DFT results

GeIr2O6 (No. 162) by r2SCAN -> atomic volume 12 Å³ per atom